Computed values

compound & space group & observed & theory & ΔH_f [eV per atom] \\
\hline
Mg-Ag-Ga compound MgAgGa & Pnma & - & DFT (r2SCAN) & -0.14 \\
Na-Au compound NaAu & P6₃/mmc & - & r²SCAN+rVV10 & -0.22 \\
LiHfFeAs (lithium hafnium iron arsenide) & F4̄3m & - & r²SCAN+rVV10 & -0.31 \\
YRe₂SiC & Cmcm & - & DFT (r2SCAN) & -0.54 \\
TiNbO₄ (titanium niobium oxide) & Pc & - & r²SCAN+U & -3.11 \\
Ta-Nb compound Ta₁₃Nb₂ & P4₂/mnm & - & DFT (r2SCAN) & 0.00 \\
Ta-Ag-Al compound Ta₄Ag₇Al₂₉ & P4/mmm & - & DFT (r2SCAN) & -0.04 \\
In4Te5 & P-3m1 & - & r²SCAN+rVV10 & -0.40 \\
BaN₂ (barium nitride) & C2/c & formation enthalpy -41 kcal/mol, or -0.593 eV/atom (298 K) & r²SCAN+rVV10 & -0.76 \\
KSn₂Br₅ (potassium tin bromide) & I4/mcm & - & r²SCAN+rVV10 & -1.14 \\
BeSi₂S & R3m & - & DFT (r2SCAN) & -0.34 \\
TaPdPt2 & P21/m & - & DFT (r2SCAN) & -0.73 \\
As₂Se₂S & R3̄m & - & r²SCAN+rVV10 & -0.11 \\
TiBO₃ & C2/c & - & r²SCAN+U & -2.96 \\
KNaHCl & R3m & - & DFT (r2SCAN) & -1.18 \\
LiMg4Cd4 & P-3m1 & - & DFT (r2SCAN) & -0.12 \\
YbNiSi2 & Cmcm & - & DFT (r2SCAN) & -0.76 \\
Ru-Be compound RuBe₃ & Pmmn & - & DFT (r2SCAN) & -0.40 \\
AlSnSbO₆ & P312 & - & DFT (r2SCAN) & -2.12 \\
Al₃ReO₈ (aluminum rhenium oxide) & Cmmm & - & DFT (r2SCAN) & -2.63 \\
Sc-Tc-Co compound Sc₂TcCo & Fm3̄m & - & r²SCAN+rVV10 & -0.14 \\
Bi₂ZnO₆ (bismuth zinc oxide) & P4₂/mnm & - & hybrid DFT (HSE06) & -0.86 \\
fluorite-type CoSi₂ & Fm3̄m & formation enthalpy -23.6 kcal/mol, or -0.341 eV/atom (CaF2 type, 298 K) & revTPSS & -0.55 \\
Cu2SCl & R3m & - & DFT (r2SCAN) & -0.47 \\